Relaxed structures from a DFT study of these cases:
- an O vacancy with added F near the interface of Al2O3 on In-terminated InP(001)
- an O vacancy near the interface of Al2O3 on In-terminated InP(001)

They can include metastable forms and reference structures, such as a clean host or a free molecule. Learned potentials proposed many of the starting structures, and made any amorphous part.

A periodic cell (Al58FH2In56O98P48, net moment 1 μB), relaxed in r2SCAN:
263
Lattice="11.8136 0 0 0 11.8136 0 0.3338 0.4991 31.6408" pbc="T T T"
O 7.578 10.649 0.029
In 2.701 3.213 0.211
In 11.64 6.174 0.174
In 9.003 3.071 0.259
In 5.976 0.081 0.371
In 8.829 9.111 0.607
In 2.885 9.103 0.878
P 4.469 4.659 1.541
P 7.387 1.731 1.696
P 7.27 7.406 1.682
P 10.522 10.687 1.691
P 1.473 1.641 1.798
P 10.322 4.631 1.755
P 1.401 7.396 1.826
P 4.49 10.624 1.984
In 8.936 0.208 3.133
In 5.866 3.214 3.138
In 11.797 3.125 3.205
In 3.072 6.042 3.199
In 8.807 6.075 3.209
In 11.778 9.085 3.188
In 5.941 8.945 3.256
In 2.913 0.266 3.357
P 7.455 10.507 4.63
P 4.488 1.719 4.716
P 10.319 1.683 4.72
P 1.534 4.582 4.66
P 7.355 4.603 4.71
P 10.33 7.559 4.662
P 1.469 10.494 4.739
P 4.422 7.554 4.753
In 5.964 0.166 6.123
In 11.853 6.087 6.108
In 11.802 0.186 6.176
In 2.977 3.142 6.197
In 8.848 3.146 6.186
In 5.923 6.083 6.206
In 2.948 9.046 6.212
In 8.89 9.046 6.157
P 10.371 4.627 7.621
P 4.462 10.534 7.635
P 7.396 1.643 7.662
P 1.494 1.652 7.654
P 4.446 4.609 7.684
P 1.47 7.55 7.661
P 7.41 7.582 7.654
P 10.345 10.513 7.668
In 2.98 0.178 9.131
In 8.881 0.183 9.146
In 5.93 3.126 9.148
In 11.829 3.141 9.116
In 2.957 6.08 9.135
In 8.913 6.107 9.112
In 11.809 9.027 9.145
In 5.918 9.051 9.124
P 4.442 1.659 10.624
P 10.37 1.666 10.61
P 1.473 4.622 10.618
P 7.444 4.622 10.582
P 4.453 7.546 10.593
P 1.482 10.515 10.6
P 7.387 10.522 10.609
P 10.358 7.551 10.656
In 2.93 8.99 12.046
In 5.954 0.21 12.107
In 2.949 3.141 12.085
In 8.922 3.171 12.091
In 5.981 6.099 12.065
In 8.845 9.039 12.098
In 11.834 11.992 12.11
In 11.833 6.065 12.158
P 4.511 4.591 13.506
P 4.431 10.467 13.457
P 10.277 10.555 13.549
P 1.462 1.709 13.584
P 7.441 1.72 13.552
P 1.482 7.577 13.624
P 7.408 7.553 13.613
P 10.372 4.592 13.662
In 2.982 11.958 14.907
In 3.079 6.077 14.969
In 11.619 8.973 15.043
In 5.929 9.119 15.015
In 8.925 0.308 15.111
In 5.949 3.151 15.073
In 11.704 3.007 15.219
In 8.904 6.085 15.157
P 1.303 10.639 16.311
P 4.738 1.288 16.37
P 1.827 4.349 16.388
P 4.533 7.54 16.526
P 7.265 10.73 16.461
P 7.438 4.532 16.645
P 10.428 7.457 16.679
P 10.466 1.452 16.779
In 2.813 9.055 17.512
In 8.818 9.108 17.602
In 3.183 2.587 17.739
In 6.36 6.398 17.977
In 8.902 2.883 18.173
O 1.358 7.715 18.348
In 1.628 5.665 18.427
In 6.111 12.1 18.491
O 7.251 8.114 18.633
In 0.92 11.74 18.604
O 1.561 1.899 18.9
O 2.667 10.44 19.073
O 7.783 1.35 19.194
O 4.404 3.366 19.18
H 9.494 4.007 19.343
O 8.519 10.252 19.413
O 4.36 0.772 19.741
O 3.323 6 19.719
O 5.557 10.263 19.811
Al 0.735 8.289 19.857
O 0.76 4.568 19.98
O 6.025 5.871 20.006
O 11.081 9.237 19.958
Al 7.053 9.301 19.951
Al 4.601 4.822 20.057
Al 3.902 10.934 20.248
Al 1.14 2.846 20.332
O 11.551 11.677 20.285
Al 9.973 10.734 20.37
Al 4.472 2.218 20.881
O 11.72 7.062 20.856
O 2.193 8.348 20.919
Al 7.86 1.476 21.028
O 11.363 2.498 21.001
O 6.282 2.376 21.063
Al 3.052 6.869 21.25
O 9.472 0.533 21.34
O 2.614 2.876 21.329
Al 0.386 5.508 21.434
O 7.107 8.283 21.438
O 4.683 4.061 21.644
Al 6.176 6.749 21.588
Al 10.748 8.443 21.647
O 8.481 3.103 21.827
O 9.435 9.751 21.789
O 2.92 10.738 21.765
Al 11.31 0.851 21.863
Al 10.212 3.297 22.143
O 2.06 5.662 22.122
O 7.246 11.906 22.114
Al 6.687 3.718 22.187
O 4.521 6.935 22.158
O 4.363 0.977 22.375
O 10.815 4.952 22.387
Al 2.063 9.312 22.451
O 1.182 0.977 22.559
Al 3.016 4.124 22.622
O 0.25 9.161 22.632
O 6.838 5.509 22.662
O 9.691 7.467 22.684
Al 8.306 8.679 22.812
Al 8.928 11.493 23.002
Al 5.729 11.814 22.962
Al 2.768 12.111 22.977
F 5.138 10.246 23.123
O 10.784 11.552 23.278
O 10.946 2.344 23.433
O 2.762 8.098 23.622
Al 10.127 6.076 23.673
O 6.332 2.971 23.776
O 1.554 3.803 23.785
O 4.119 4.787 23.907
Al 1.007 2.102 23.971
O 8.403 10.079 24.007
Al 11.752 10.317 23.975
O 8.756 1.18 24.06
Al 3.831 6.612 24.123
O 7.54 7.801 24.148
O 1.78 10.447 24.091
Al 7.04 6.158 24.407
O 2.749 1.296 24.504
O 8.818 5.28 24.501
O 11.649 6.426 24.549
O 6.138 0.413 24.649
Al 7.253 1.764 24.677
Al 5.31 3.96 24.892
Al 1.13 5.197 24.888
O 5.297 7.043 24.971
Al 10.227 1.675 25.056
Al 2.348 9.042 25.064
O 12.018 1.48 25.409
O 2.579 6.054 25.389
Al 8.092 9.002 25.444
O 10.964 9.631 25.38
O 6.686 4.843 25.555
O 9.44 7.64 25.819
O 10.157 3.357 25.923
Al 8.451 4.152 25.89
Al 11.337 7.84 25.856
O 6.339 9.607 25.877
Al 3.58 1.423 26.064
O 4.56 2.951 26.104
Al 5.992 11.284 26.138
O 7.749 2.488 26.189
O 1.223 8.407 26.247
O 3.647 8.989 26.165
Al 5.303 8.237 26.329
O 9.671 0.484 26.427
O 0.996 4.412 26.47
O 4.481 11.888 26.781
Al 10.284 10.561 26.886
Al 0.658 1.077 27.023
O 8.658 9.741 27.024
Al 2.698 5.247 27.118
Al 11.348 3.7 27.221
O 4.497 5.503 27.223
O 11.172 6.59 27.179
O 12.008 11.258 27.215
O 2.309 1.518 27.307
Al 9.403 6.626 27.262
O 6.806 7.494 27.346
O 6.833 12.139 27.444
Al 8.374 1.233 27.526
O 8.757 5.01 27.457
Al 2.61 8.314 27.587
Al 4.806 3.798 27.807
O 11.452 2.102 28.044
O 2.06 6.629 28.076
O 4.436 8 28.128
Al 5.75 6.294 28.222
O 3.017 3.882 28.305
Al 7.937 8.763 28.384
O 10.94 9.383 28.395
Al 5.314 0.586 28.538
Al 0.412 6.211 28.507
O 4.829 2.253 28.602
O 6.317 4.575 28.559
O 8.795 2.614 28.718
O 2.027 9.686 28.728
O 11.672 4.538 28.813
O 9.044 7.382 28.775
Al 0.4 10.485 28.763
Al 3.01 2.087 28.905
Al 8.008 4.182 28.904
O 9.056 12.028 28.983
O 6.561 9.708 29.07
Al 10.378 1.372 29.348
O 3.659 12.097 29.341
Al 5.287 8.614 29.555
Al 10.277 8.333 29.733
O 11.752 7.183 29.815
O 11.656 11.842 29.822
O 5.909 6.985 29.939
O 8.831 9.498 29.929
Al 3.031 10.604 29.882
Al 7.807 11.022 29.874
O 6.363 12.188 29.972
O 1.706 2.247 30.137
Al 0.488 3.536 30.148
O 8.13 4.755 30.622
O 4.157 9.421 30.589
O 10.837 2.545 30.725
H 4.275 2.963 30.871
O 1.245 4.74 31.215
O 2.039 10.85 31.312
O 10.485 8.223 31.53
In 0.737 0.65 31.622
In 6.722 6.091 31.626

A periodic cell (Al58FH2In56O98P48, net moment 1 μB), relaxed in r2SCAN:
263
Lattice="11.8136 0 0 0 11.8136 0 0.3338 0.4991 31.6408" pbc="T T T"
In 0.391 0.155 0.001
In 6.456 5.612 0.029
O 7.511 10.611 0.017
In 8.993 3.044 0.227
In 2.688 3.206 0.199
In 11.6 6.187 0.171
In 5.932 0.089 0.32
In 8.804 9.124 0.605
In 2.882 9.143 0.951
P 4.464 4.678 1.524
P 7.362 1.724 1.674
P 10.293 4.63 1.746
P 7.285 7.426 1.74
P 10.496 10.696 1.701
P 1.456 1.661 1.818
P 1.377 7.409 1.827
P 4.497 10.674 2.026
In 8.914 0.229 3.138
In 5.856 3.226 3.123
In 11.782 3.154 3.21
In 3.059 6.054 3.191
In 8.818 6.081 3.241
In 11.762 9.098 3.201
In 5.942 8.977 3.28
In 2.903 0.304 3.383
P 10.304 1.706 4.722
P 4.484 1.754 4.736
P 1.521 4.608 4.671
P 7.341 4.611 4.717
P 10.329 7.575 4.69
P 1.458 10.516 4.747
P 7.451 10.536 4.658
P 4.407 7.575 4.75
In 5.955 0.196 6.147
In 11.851 6.109 6.141
In 11.791 0.216 6.181
In 2.968 3.177 6.214
In 8.838 3.165 6.2
In 5.912 6.109 6.206
In 2.946 9.072 6.221
In 8.886 9.069 6.18
P 10.355 4.647 7.643
P 1.483 1.681 7.663
P 7.391 1.67 7.684
P 4.437 4.647 7.697
P 1.475 7.581 7.677
P 7.397 7.604 7.664
P 10.342 10.542 7.678
P 4.456 10.557 7.654
In 2.97 0.212 9.146
In 11.821 3.167 9.141
In 8.891 6.131 9.135
In 8.878 0.207 9.166
In 5.923 3.165 9.16
In 2.96 6.121 9.164
In 5.918 9.078 9.151
In 11.815 9.066 9.155
P 4.438 1.697 10.629
P 10.364 1.684 10.634
P 1.465 4.662 10.628
P 7.413 4.66 10.616
P 4.456 7.58 10.63
P 10.361 7.582 10.645
P 7.399 10.542 10.634
P 1.472 10.557 10.62
In 5.952 0.248 12.11
In 2.952 3.188 12.091
In 8.905 3.198 12.098
In 5.953 6.126 12.138
In 2.933 9.043 12.069
In 8.874 9.058 12.115
In 11.823 0.207 12.154
In 11.824 6.115 12.168
P 4.433 10.526 13.47
P 1.463 1.762 13.581
P 7.434 1.75 13.567
P 4.45 4.632 13.573
P 10.365 4.619 13.647
P 1.485 7.618 13.627
P 7.461 7.565 13.631
P 10.311 10.536 13.608
In 3.002 0.237 14.918
In 5.97 9.162 14.974
In 8.89 0.283 15.091
In 5.916 3.164 15.088
In 2.97 6.09 15.062
In 11.731 9.018 15.129
In 11.813 3.162 15.207
In 8.908 6.059 15.187
P 4.613 1.452 16.447
P 4.592 7.563 16.424
P 1.376 10.73 16.361
P 7.242 10.764 16.474
P 1.536 4.674 16.604
P 10.387 1.613 16.687
P 7.391 4.564 16.655
P 10.444 7.444 16.732
In 2.94 9.087 17.424
In 8.791 9.125 17.583
In 3.032 2.915 17.695
In 6.285 6.435 17.996
In 0.327 0.387 18.241
In 8.814 2.968 18.198
O 1.435 7.929 18.312
In 5.99 0.343 18.523
In 0.415 6.143 18.483
O 7.252 8.122 18.622
O 1.489 2.005 18.795
O 7.737 1.394 19.157
O 4.432 3.267 19.168
H 9.61 4.086 19.252
O 2.626 10.118 19.253
O 8.57 10.263 19.368
O 3.386 5.959 19.641
O 4.226 0.664 19.743
Al 1.248 8.986 19.703
O 5.582 10.264 19.808
O 0.699 4.568 19.905
O 11.344 9.31 19.942
Al 4.581 4.771 20.007
O 6.06 5.784 19.98
Al 7.09 9.311 19.952
O 11.535 11.753 20.157
Al 1.1 2.887 20.265
Al 3.882 10.831 20.329
Al 10.054 10.671 20.359
O 11.608 6.877 20.568
Al 4.302 2.157 20.813
Al 7.913 1.392 20.98
O 11.372 2.451 20.99
O 2.15 8.25 21.042
O 6.185 2.119 21.143
Al 3.052 6.78 21.11
O 2.575 2.923 21.245
O 9.48 0.441 21.333
Al 0.4 5.472 21.388
O 7.096 8.233 21.403
Al 10.868 8.286 21.448
Al 6.157 6.701 21.545
O 4.73 3.985 21.6
O 9.497 9.51 21.587
O 8.483 3.047 21.678
Al 11.376 0.811 21.878
O 3.041 10.567 21.891
Al 10.217 3.241 22.128
Al 6.633 3.65 22.121
O 2.068 5.639 22.105
O 4.494 6.922 22.117
O 7.259 11.925 22.165
O 4.209 1.034 22.379
O 10.898 4.868 22.412
O 6.889 5.425 22.548
O 1.253 0.861 22.592
Al 3.032 4.08 22.611
O 9.78 7.344 22.612
O 12.042 8.971 22.642
Al 2.042 9.203 22.564
Al 8.414 8.559 22.702
Al 5.885 1.027 22.841
Al 8.89 11.526 23.036
O 10.762 11.446 23.211
Al 2.852 11.874 23.221
O 10.939 2.242 23.405
O 6.446 2.674 23.574
Al 10.246 6.032 23.663
O 1.577 3.732 23.766
O 4.119 4.806 23.844
O 2.859 8.166 23.768
O 8.53 9.967 23.882
Al 11.668 10.172 23.925
Al 1.085 2.007 23.969
Al 3.76 6.625 23.965
O 7.554 7.701 24.059
O 1.618 10.409 24.084
O 8.765 1.134 24.174
Al 7.284 5.983 24.218
O 8.934 5.158 24.424
F 3.9 10.666 24.442
O 6.108 0.463 24.59
O 2.733 1.307 24.583
O 11.742 6.382 24.569
Al 7.263 1.765 24.82
Al 1.17 5.099 24.874
O 5.25 6.812 24.916
Al 10.263 1.636 25.08
Al 2.645 9.315 25.148
Al 8.201 8.953 25.337
O 12.035 1.476 25.427
Al 5.007 4.745 25.386
O 6.777 4.801 25.436
O 2.612 5.944 25.395
O 10.979 9.564 25.419
O 9.462 7.557 25.719
O 6.409 9.589 25.657
Al 11.527 7.833 25.844
O 10.177 3.32 25.94
Al 8.495 4.123 25.897
Al 5.92 11.253 25.993
Al 3.628 1.538 26.073
O 4.539 3.124 26.131
Al 5.469 8.165 26.062
O 7.762 2.509 26.292
O 1.405 8.487 26.255
O 3.844 8.824 26.369
O 9.71 0.453 26.49
O 1.015 4.331 26.479
O 4.493 11.95 26.78
Al 10.306 10.515 26.904
Al 0.71 1.044 27.025
O 8.663 9.672 26.968
Al 2.638 5.163 27.13
O 4.528 5.451 27.077
Al 11.368 3.624 27.229
Al 9.452 6.63 27.202
O 11.219 6.628 27.168
O 12.067 11.224 27.231
O 2.335 1.578 27.332
O 6.633 7.527 27.324
O 8.755 5.028 27.436
O 6.847 12.066 27.354
Al 8.367 1.201 27.56
Al 2.667 8.21 27.67
Al 4.822 3.768 27.88
O 11.479 2.049 28.071
O 2.014 6.538 28.067
Al 5.601 6.394 28.318
Al 7.86 8.751 28.329
O 3.076 3.918 28.41
O 10.927 9.394 28.415
Al 5.322 0.534 28.465
Al 0.381 6.176 28.526
O 4.859 2.215 28.614
O 6.256 4.66 28.612
O 4.252 7.717 28.559
O 9.006 7.39 28.688
O 8.76 2.626 28.751
O 11.652 4.5 28.805
O 2.051 9.635 28.811
Al 0.433 10.449 28.777
Al 3.039 2.05 28.942
Al 7.981 4.215 28.892
O 6.482 9.72 29.004
O 9.036 12.021 29.023
O 3.655 12.079 29.336
Al 10.398 1.32 29.361
Al 10.212 8.328 29.701
Al 5.279 8.619 29.668
O 11.677 7.148 29.812
O 11.663 11.803 29.846
O 8.751 9.465 29.893
Al 3.044 10.602 29.938
Al 7.763 10.996 29.854
O 6.356 12.183 29.926
O 6.124 7.08 30.001
Al 0.485 3.514 30.149
O 1.725 2.244 30.166
O 8.145 4.768 30.622
O 10.85 2.508 30.738
O 4.224 9.514 30.711
H 4.298 2.874 30.957
O 1.225 4.735 31.211
O 2.054 10.881 31.367
O 10.441 8.241 31.502

A periodic cell (Al58FH2In56O98P48, charge -1), relaxed in r2SCAN:
263
Lattice="11.8136 0 0 0 11.8136 0 0.3338 0.4991 31.6408" pbc="T T T"
O 7.577 10.65 0.026
In 2.705 3.221 0.223
In 11.637 6.178 0.177
In 9 3.076 0.262
In 5.977 0.085 0.374
In 8.83 9.117 0.614
In 2.883 9.108 0.883
P 4.47 4.665 1.543
P 7.386 1.735 1.697
P 7.271 7.412 1.684
P 10.521 10.692 1.694
P 1.471 1.645 1.797
P 10.32 4.635 1.754
P 1.4 7.399 1.826
P 4.49 10.629 1.983
In 8.937 0.214 3.141
In 5.866 3.218 3.145
In 11.797 3.13 3.211
In 3.071 6.048 3.205
In 8.808 6.08 3.215
In 11.779 9.089 3.196
In 5.941 8.951 3.264
In 2.913 0.271 3.362
P 7.457 10.512 4.633
P 4.489 1.722 4.719
P 10.321 1.688 4.723
P 1.535 4.585 4.662
P 7.355 4.607 4.713
P 10.332 7.562 4.665
P 1.47 10.499 4.74
P 4.423 7.559 4.755
In 5.964 0.17 6.131
In 11.853 6.09 6.115
In 11.803 0.19 6.182
In 2.977 3.146 6.203
In 8.847 3.149 6.193
In 5.924 6.088 6.212
In 8.891 9.05 6.164
In 2.949 9.051 6.218
P 10.372 4.629 7.625
P 4.464 10.538 7.639
P 7.397 1.646 7.666
P 1.495 1.654 7.657
P 4.447 4.612 7.686
P 1.472 7.554 7.663
P 7.412 7.585 7.658
P 10.347 10.516 7.671
In 2.981 0.182 9.137
In 11.826 3.14 9.123
In 2.958 6.084 9.138
In 8.915 6.11 9.118
In 5.918 9.055 9.13
In 8.883 0.185 9.153
In 5.93 3.13 9.153
In 11.81 9.029 9.151
P 4.446 1.66 10.629
P 10.372 1.663 10.62
P 1.475 4.622 10.617
P 7.447 4.622 10.585
P 4.454 7.546 10.597
P 1.484 10.517 10.603
P 7.392 10.521 10.614
P 10.36 7.552 10.66
In 2.931 8.991 12.049
In 5.959 0.211 12.11
In 2.948 3.143 12.085
In 8.919 3.171 12.098
In 5.982 6.101 12.069
In 8.847 9.039 12.105
In 11.834 11.985 12.12
In 11.835 6.062 12.158
P 4.512 4.591 13.507
P 4.434 10.468 13.459
P 1.462 1.711 13.586
P 7.447 1.714 13.562
P 7.413 7.547 13.618
P 1.48 7.577 13.626
P 10.286 10.541 13.563
P 10.371 4.593 13.665
In 2.982 11.959 14.9
In 3.081 6.083 14.96
In 5.94 9.124 15.009
In 8.932 0.3 15.114
In 5.941 3.14 15.069
In 11.601 8.941 15.06
In 11.7 3.009 15.214
In 8.916 6.097 15.165
P 1.305 10.626 16.297
P 4.726 1.286 16.38
P 1.823 4.36 16.384
P 4.538 7.541 16.523
P 7.296 10.703 16.472
P 7.439 4.521 16.639
P 10.463 7.399 16.723
P 10.481 1.444 16.787
In 2.823 9.064 17.503
In 8.831 9.07 17.577
In 3.173 2.606 17.714
In 6.358 6.385 17.963
In 8.896 2.874 18.156
In 1.603 5.677 18.413
O 1.379 7.727 18.361
In 6.113 12.083 18.457
O 7.259 8.087 18.631
In 0.904 11.754 18.569
O 1.567 1.901 18.898
O 2.65 10.439 19.077
O 7.778 1.339 19.187
O 4.391 3.353 19.187
H 9.479 3.982 19.352
O 8.521 10.229 19.411
O 4.378 0.754 19.75
O 3.312 5.992 19.718
O 5.547 10.232 19.803
Al 0.749 8.302 19.862
Al 7.053 9.285 19.931
O 0.759 4.569 19.98
Al 4.593 4.816 20.05
O 6.016 5.866 20.004
O 11.086 9.234 19.968
Al 3.901 10.921 20.237
Al 1.143 2.848 20.325
O 11.548 11.673 20.268
Al 9.969 10.725 20.357
Al 4.476 2.214 20.861
O 11.734 7.067 20.863
O 2.204 8.352 20.931
Al 7.858 1.475 21.014
O 11.368 2.493 21.004
O 6.284 2.382 21.057
Al 3.053 6.864 21.245
O 9.473 0.531 21.335
O 2.609 2.872 21.333
Al 0.39 5.508 21.431
O 7.108 8.277 21.434
O 4.68 4.062 21.642
Al 6.172 6.746 21.58
Al 10.754 8.445 21.648
Al 11.313 0.838 21.84
O 8.482 3.101 21.83
O 9.44 9.756 21.794
O 2.928 10.742 21.771
Al 10.214 3.293 22.139
O 2.062 5.662 22.128
O 7.248 11.912 22.113
Al 6.687 3.719 22.181
O 4.519 6.934 22.162
O 4.368 0.99 22.379
O 10.817 4.952 22.383
Al 2.07 9.316 22.459
O 1.178 0.973 22.558
Al 3.019 4.12 22.618
O 0.254 9.162 22.638
O 6.837 5.51 22.66
O 9.693 7.468 22.683
Al 8.305 8.679 22.805
Al 8.931 11.492 22.992
Al 5.729 11.818 22.957
Al 2.774 12.126 22.965
F 5.145 10.249 23.128
O 10.788 11.557 23.275
O 10.946 2.358 23.442
O 2.765 8.101 23.631
Al 10.128 6.074 23.666
O 6.335 2.973 23.773
O 1.556 3.801 23.787
O 4.119 4.786 23.907
Al 0.997 2.103 23.964
O 8.401 10.081 24.005
Al 11.754 10.321 23.974
O 8.76 1.177 24.059
Al 3.832 6.612 24.116
O 7.541 7.802 24.147
O 1.777 10.446 24.101
Al 7.04 6.159 24.401
O 2.747 1.297 24.501
O 8.82 5.283 24.501
O 11.647 6.425 24.549
O 6.139 0.416 24.646
Al 7.257 1.764 24.669
Al 5.312 3.959 24.888
Al 1.131 5.196 24.883
O 5.295 7.045 24.97
Al 10.227 1.677 25.052
Al 2.346 9.043 25.07
O 12.017 1.478 25.409
O 2.579 6.054 25.388
Al 8.091 9.005 25.439
O 10.964 9.633 25.379
O 6.685 4.845 25.552
O 9.439 7.644 25.821
O 10.154 3.358 25.928
Al 8.45 4.154 25.889
Al 11.335 7.839 25.854
O 6.337 9.609 25.877
Al 3.578 1.425 26.06
O 4.56 2.953 26.102
Al 5.992 11.287 26.134
O 7.748 2.488 26.184
O 3.644 8.991 26.173
Al 5.302 8.238 26.327
O 1.221 8.405 26.251
O 9.671 0.485 26.427
O 0.994 4.413 26.468
O 4.481 11.89 26.777
Al 10.283 10.562 26.884
Al 0.658 1.076 27.022
O 8.656 9.744 27.021
Al 2.695 5.248 27.114
Al 11.348 3.698 27.22
O 4.494 5.505 27.222
O 11.17 6.59 27.179
O 12.008 11.258 27.217
O 2.308 1.519 27.305
Al 9.401 6.628 27.261
O 6.801 7.496 27.346
O 6.832 12.141 27.442
Al 8.373 1.237 27.524
O 8.75 5.014 27.455
Al 2.607 8.312 27.591
Al 4.804 3.799 27.804
O 11.449 2.1 28.042
O 2.056 6.628 28.077
O 4.433 7.996 28.132
Al 5.744 6.297 28.224
O 3.015 3.882 28.301
Al 7.934 8.766 28.381
O 10.938 9.384 28.395
Al 5.313 0.587 28.536
Al 0.408 6.209 28.507
O 4.828 2.254 28.599
O 6.312 4.577 28.559
O 8.789 2.618 28.714
O 2.025 9.685 28.73
O 11.671 4.536 28.812
O 9.041 7.385 28.773
Al 0.397 10.486 28.765
Al 3.008 2.089 28.905
Al 8.004 4.186 28.904
O 9.053 12.033 28.983
O 6.556 9.711 29.066
Al 10.379 1.372 29.349
O 3.657 12.097 29.338
Al 5.285 8.616 29.556
Al 10.273 8.335 29.732
O 11.745 7.181 29.814
O 11.652 11.842 29.824
O 5.91 6.988 29.941
O 8.825 9.5 29.924
Al 3.029 10.605 29.884
Al 7.804 11.025 29.874
O 6.361 12.191 29.972
O 1.698 2.244 30.129
Al 0.488 3.536 30.15
O 8.129 4.759 30.62
O 4.155 9.422 30.589
O 10.833 2.548 30.722
H 4.258 2.961 30.865
O 1.247 4.742 31.212
O 2.036 10.852 31.31
O 10.485 8.233 31.526
In 0.733 0.652 31.628
In 6.722 6.098 31.633
